DFT results

Compound, Symmetry, System, Theory, Remark, Result, experiment
yttrium gallium aluminum phosphide YGa2AlP4, Pm, -, DFT (PBE), -, harmonic mean of the directional hole effective masses 0.984 m_e, -
In2S3, R-3m, -, optB88-vdW, -, computed Eg^dir 0.898 eV, "In2S3 (β, I41/amd): smallest direct gap 2.03 eV (300 K, optical)"
Ge7C, P3m1, under biaxial strain of -0.8% in the (0001) plane, DFT (PBEsol), -, average volume per atom 19.8 Å3/atom, -
CaHfTa2O8, P2, "-2.4% uniaxial strain along [001], other dimensions held", DFT (PBE), -, mean nearest-neighbour (NN) spacing 1.973 Å; shortest Ta nearest-neighbour distance 1.890 Å; maximum distance from Ta to its first-shell neighbors 2.062 Å, -
palladium nickel silicide PdNi7Si8, Pm, -, DFT (PBE), -, ΔHf -0.49 eV per atom, -
ZrTiSi2O8, P321, "P321 site ordering, fraction of unlike pairs = 100%", r2SCAN meta-GGA, -, ΔHf -3.15 eV per atom, -
cadmium mercury selenide CdHgSe2, R3m, -, MACE-MPA-0 (machine-learned potential), -, modulus of rigidity (Hill average) 12.82 GPa; Hill-averaged Young's modulus 34.64 GPa; relative total energy (P3m1 phase taken as zero) -0.12 meV per atom; Poisson's ratio νH in the Hill approximation 0.351; longitudinal sound velocity vl (polycrystalline) 2.962 km/s; isotropic aggregate VS 1.419 km/s, -
chalcopyrite BeSiN2, -, uniaxial strain ε = +1.2% along [001], PBE+D3(BJ), -, computed Eg^dir 3.667 eV, -
WReS2Se2, P-6m2, -, DFT-LDA, -, average volume per atom 18.3 Å3/atom, -
tin silicide SnSi3, P-4m2, -, DFT (PBEsol), -, average volume per atom 23.2 Å3/atom, -
copper tantalum sulfide CuTaS3, Pnma, under biaxial strain of -1% in the (001) plane, DFT (PBEsol), doubtful: the gap is so narrow that the bands may be inverted, harmonic mean of the directional hole effective masses 1.319 m_e, -
PbSnPBi, R3m, -, MACE-MPA-0 (machine-learned potential), -, average volume per atom 34.3 Å3/atom, -
WMoS2Se2, P-6m2, uniaxial strain ε = -2% along [1-100], PBE+D3(BJ), -, total energy per atom referenced to zero strain 5.000 meV per atom; stress along the uniaxial loading direction (positive for tension) -4.378 GPa, -
SrNbSbS6, P312, -, DFT-LDA, -, average volume per atom 24.1 Å3/atom, -
platinum palladium nickel germanide Pt2PdNiGe4, Pm, -, r2SCAN meta-GGA, -, DOS within ~0.2 eV of EF 0.265 states/eV per atom, -
Ca2Cr2O5, Pbam, "+2% biaxial strain in the (001) plane, other dimensions held", r2SCAN meta-GGA, not the ground state; doubtful, total energy per atom referenced to zero strain 7.848 meV per atom, -